First-principles data

- F at the Σ5 (001) twist boundary in face-centred cubic Rh, one impurity atom per 0.72 nm²: r2SCAN (remark: this method missed its lab check) impurity segregation energy from substitutional solution in bulk rhodium, energetically most favourable site (negative if bound) -1.37 eV